DFT results

Ru2AuAl3, (110) film, about 11 Å thick (on the ordered crystal's own axes), with Ga for the outermost Al | optPBE-vdW | work function Φ: 4.85 eV
tetragonal WZnAl2(100) surface [I-4m2, No. 119], 5.5 Å thick film | hybrid DFT (HSE06) | work function Φ: 4.35 eV
orthorhombic MoPt2(100) surface [Immm, No. 71], 8.2 Å thick film | vdW-DF3-opt1 | work function Φ: 5.16 eV
tetragonal Zr2NbBi(110) surface [P4/mmm, No. 123], 15.5 Å thick film | AM05 | work function Φ: 3.72 eV
tetragonal V2Sn(101) surface [I4/mmm, No. 139], 6.1 Å thick film | HSE12 | work function Φ: 3.52 eV
tetragonal SrRuSi3(100) surface [I4mm, No. 107], 8.4 Å thick film | MGGAC | work function Φ: 3.55 eV
MnCo5Ga4 [P4/mmm], (101) surface, 11.1 Å film | r2SCAN+rVV10 (remark: doubtful) | work function Φ: 4.22 eV
orthorhombic Sc2Ag2Al(100) surface [Cmmm, No. 65], 8.8 Å thick film | DFT (PBEsol) | work function Φ: 3.94 eV
Rh3Sn4, (100)-cut slab, ~12 Å thick, outermost Rh replaced by Cu | WC | work function Φ: 4.08 eV
InSbTe2 [R-3m], (10-10) surface, 3.8 Å film | SCAN+rVV10 | work function Φ: 4.85 eV
monoclinic UCrO4(001) surface [P2_1/c, No. 14], 8.0 Å thick film | DFT (PBEsol) (remark: doubtful) | work function Φ: 3.46 eV
tetragonal NbSn2(100) surface [I4/mcm, No. 140], 10.3 Å thick film | r2SCAN+rVV10 | work function Φ: 4.68 eV
Y4Ga2N [I4/mmm], (001) surface, 22.3 Å film | hybrid DFT (HSE06) | work function Φ: 2.79 eV
MgZrAg, (110)-cut slab, thickness t ≈ 12 Å (ordered-cell indices), Zn substitution at the outermost Ag sites | DFT (PBEsol) | work function Φ: 4.05 eV
Y2Pd2In [P4/mbm], (100) surface, 3.8 Å film | MS-B86bl | work function Φ: 3.05 eV
Zr3TaSe8, P-on-Se substitution (site 4 of 4) in a sheet, 6.25% P doping | mBEEF | work function Φ: 5.34 eV
monoclinic BaCu4P2(110) surface [C2/m, No. 12], 3.8 Å thick film | DFT (r2SCAN) | work function Φ: 3.82 eV
VWMo2Si8 [Cmm2], (010) surface, 3.9 Å film | DFT (PBEsol) | work function Φ: 4.42 eV
tetragonal Ir2Rh(100) surface [I4/mmm, No. 139], 4.0 Å thick film | DFT (PBEsol) | work function Φ: 4.77 eV
rhombohedral Nb3W(0001) surface [R-3m, No. 166], 4.6 Å thick film | r2SCAN+SOC | work function Φ: 3.54 eV
tetragonal Mg2Pt(101) surface [I4/mcm, No. 140], 18.9 Å thick film | DFT-LDA | work function Φ: 4.06 eV
tetragonal SrNi2Ga2(100) surface [P4/nmm, No. 129], 6.3 Å thick film | DFT (r2SCAN) | work function Φ: 3.52 eV
tetragonal Y4SiSe3(100) surface [I4/mmm, No. 139], 14.3 Å thick film | DFT (r2SCAN) | work function Φ: 2.82 eV
ScZr4Co5 [P4/mmm], (110) surface, 8.9 Å film | DFT (r2SCAN) | work function Φ: 3.93 eV
monoclinic Rh5NiIn6(001) surface [P2/m, No. 10], 13.7 Å thick film | HSEsol (remark: doubtful: the k-mesh, or the interpolation on it, may be too coarse) | work function Φ: 4.70 eV
Ni3AgSn2Bi [Cm], (010) surface, 4.2 Å film | DFT-LDA | work function Φ: 4.66 eV
MgPd2Ag6 [C2/m], (100) surface, 11.5 Å film | SOGGA | work function Φ: 4.18 eV
MnNi2, (001)-cut slab, ~11 Å thick ({100} of the parent cubic lattice), outermost Mn replaced by Co | DFT (r2SCAN) | work function Φ: 4.69 eV
Nb6VPt [I4/mmm], (100) surface, 11.4 Å film | optB88-vdW | work function Φ: 4.08 eV
CaScAu4, (110)-cut slab, ≈10-Å-thick layer | DFT (PBEsol) | work function Φ: 3.72 eV
InAlS3, Cl-on-S substitution (site 1 of 3) in a sheet, 1 out of 24 | GAM (remark: doubtful) | work function Φ: 4.35 eV
rhombohedral BaPd2Ga(10-10) surface [R-3m, No. 166], 7.6 Å thick film | SOGGA | work function Φ: 3.18 eV